Relaxed structures from a DFT study of Al on Si's site next to B on C's site in SiC (P63mc); 4H polytype, on the C site with 4 Si at 1.89 Å and the Si site with 4 C at 1.89 to 1.90 Å

They can include metastable forms, forms that only their symmetry keeps from distorting, and reference structures, such as a clean host or a free molecule. Many lattices were held, and may come from another functional. Learned potentials proposed many of the starting structures, and made any amorphous part.

A supercell with the defect (1 Al, 1 B, 79 C and 79 Si atoms), relaxed in r2SCAN:
160
Lattice="-6.1558 10.6622 0 7.6948 -2.6655 -10.0772 -12.3116 -5.3311 0" pbc="T T T"
Si -6.154 -0.001 -10.075
Si -3.078 -0.004 -10.074
Si -7.692 2.669 -10.075
Si -4.613 2.665 -10.075
Si 1.539 2.674 -10.074
B -10.775 2.407 -8.286
C -6.238 -5.322 -8.235
C -2.991 -5.318 -8.232
C -7.704 -2.662 -8.193
C -4.617 -2.682 -8.19
C -1.534 -2.661 -8.19
C 1.523 -2.661 -8.191
C 4.564 -2.661 -8.187
C -9.232 -0.01 -8.191
C -6.149 -0.004 -8.185
C -3.079 -0.006 -8.187
C -0.007 0.005 -8.189
C 3.054 0.006 -8.19
C -7.639 2.669 -8.182
C -4.598 2.664 -8.188
C -1.538 2.662 -8.19
C 1.536 2.676 -8.186
C -6.131 5.333 -8.188
C -3.077 5.333 -8.188
C -0.011 5.316 -8.19
Si -6.165 -3.562 -7.562
Si -3.064 -3.564 -7.566
Si -0.002 -3.555 -7.559
Si -4.615 -0.901 -7.558
Si -1.54 -0.887 -7.559
Si 1.526 -0.885 -7.561
Si 4.589 -0.884 -7.561
Si -6.125 1.775 -7.553
Si -3.073 1.772 -7.558
Si -0.001 1.781 -7.559
Si 3.069 1.779 -7.558
Si -7.666 4.449 -7.558
Si -4.608 4.441 -7.557
Si -1.553 4.435 -7.553
Si -3.106 7.111 -7.557
Al -4.611 -6.095 -7.505
Si -7.681 -0.891 -7.549
Si -9.135 1.782 -7.494
Si 1.534 4.453 -7.547
Si -0.099 7.101 -7.5
C -7.7 -6.224 -5.663
C -9.236 -3.553 -5.666
C -6.156 -3.569 -5.667
C -3.08 -3.568 -5.668
C -10.774 -0.879 -5.658
C -7.691 -0.895 -5.66
C -4.619 -0.899 -5.666
C -1.542 -0.892 -5.666
C 1.534 -0.887 -5.667
C -6.147 1.772 -5.659
C -3.077 1.773 -5.665
C -0.001 1.781 -5.667
C -7.688 4.439 -5.658
C -4.616 4.44 -5.662
C -1.544 4.442 -5.663
C -6.158 7.107 -5.664
C -3.088 7.108 -5.662
C -12.339 1.768 -5.62
C -9.206 1.769 -5.618
C -10.771 4.423 -5.573
Si -6.158 -5.347 -5.022
Si -7.692 -2.675 -5.04
Si -4.617 -2.677 -5.043
Si -1.544 -2.672 -5.046
Si -9.226 -0.006 -5.023
Si -6.152 -0.004 -5.036
Si -3.082 -0.006 -5.046
Si -0.003 0.002 -5.047
Si 3.078 -0.002 -5.044
Si -10.773 2.654 -5.02
Si -7.677 2.667 -5.018
Si -4.612 2.664 -5.038
Si -1.541 2.666 -5.044
Si 1.539 2.671 -5.044
Si -9.229 5.317 -5.022
Si -6.153 5.331 -5.037
Si -3.081 5.333 -5.038
Si -0.008 5.326 -5.023
Si -4.622 7.999 -5.043
Si -1.555 7.998 -5.02
C -9.229 -5.332 -3.159
C -10.77 -2.659 -3.161
C -7.691 -2.67 -3.154
C -4.617 -2.671 -3.153
C -3.086 -0.004 -3.163
C -0.002 0.005 -3.16
C -4.618 2.666 -3.152
C -1.542 2.672 -3.162
C -3.079 5.336 -3.152
C -7.699 7.995 -3.158
C -4.616 7.999 -3.155
C -12.314 -0.005 -3.139
C -9.231 -0.004 -3.142
C -6.156 -0.003 -3.15
C -13.857 2.668 -3.136
C -10.772 2.65 -3.131
C -7.687 2.668 -3.136
C -12.316 5.329 -3.135
C -9.226 5.331 -3.134
C -6.153 5.334 -3.147
Si -10.761 -4.435 -2.544
Si -7.694 -4.444 -2.514
Si -12.312 -1.782 -2.519
Si -9.226 -1.778 -2.523
Si -6.153 -1.78 -2.521
Si -3.08 -1.778 -2.525
Si -13.852 0.888 -2.514
Si -10.772 0.88 -2.507
Si -7.692 0.888 -2.515
Si -4.619 0.889 -2.522
Si -1.553 0.895 -2.546
Si -12.31 3.55 -2.51
Si -15.392 3.558 -2.515
Si -9.233 3.55 -2.511
Si -6.152 3.558 -2.513
Si -3.082 3.558 -2.527
Si -10.771 6.216 -2.516
Si -7.692 6.221 -2.514
Si -4.617 6.224 -2.52
Si -6.158 8.883 -2.546
C -10.749 -4.428 -0.666
C -1.563 0.904 -0.668
C -6.157 8.871 -0.653
C -12.31 -1.783 -0.626
C -9.219 -1.772 -0.638
C -6.151 -1.776 -0.626
C -13.849 0.888 -0.62
C -10.772 0.883 -0.616
C -7.693 0.892 -0.623
C -4.62 0.892 -0.626
C -15.388 3.559 -0.62
C -12.31 3.552 -0.617
C -9.234 3.554 -0.618
C -6.157 3.562 -0.62
C -3.089 3.564 -0.641
C -13.847 6.221 -0.619
C -10.77 6.221 -0.622
C -7.693 6.225 -0.619
C -4.617 6.229 -0.624
C -9.234 8.888 -0.627
Si -0.002 0.037 -0.109
Si -10.755 -2.662 -0.014
Si -7.689 -2.664 0
Si -12.311 -0.009 0
Si -9.229 -0.001 -0.001
Si -6.158 0.001 -0.001
Si -3.082 0.003 -0.003
Si -16.927 2.676 -0.004
Si -7.695 2.668 0.001
Si -4.621 2.671 -0.002
Si -1.555 2.671 -0.018
Si -9.233 5.331 0
Si -3.08 5.334 -0.006
Si -10.772 7.997 0
Si -7.698 8.004 -0.003
